clean C54 TiSi2(001) surface, Si atom (in C3H9Si; bonded to 3 C, and to Si and Ti of the surface) of reacted SiMe3(OMe) (split into C3H9Si (on Si and Ti) and CH3O (on Ti)), coverage 0.64 × 10¹⁴ cm⁻²
functional: r2SCAN+rVV10
remark: the thin slab distorts; the surface is metastable, as it has a lower form; other products may be lower
shortest bond length Si-C: 1.89 Å
longest bond length Si-C: 1.93 Å
bond length Si-Si (to the surface): 2.44 Å
bond length Si-Ti (to the surface): 2.90 Å
height above the adsorbate-free surface's top heavy atom: 2.3 Å

α-Al2O3 with a hydroxylated (0001) facet carrying terminal OH at 5.1 nm⁻² and bridged OH at 5.1 nm⁻², Si atom (in C3H9Si; bonded to 3 C, and to O of the surface) of reacted SiMe3Cl (split into C3H9Si (on O) and Cl (on Al)), coverage 0.73 × 10¹⁴ cm⁻²
functional: r2SCAN+rVV10
remark: other products may be lower
shortest bond length Si-C: 1.85 Å
longest bond length Si-C: 1.86 Å
bond length Si-O (to the surface): 1.72 Å
height above the adsorbate-free surface's top heavy atom: 1.6 Å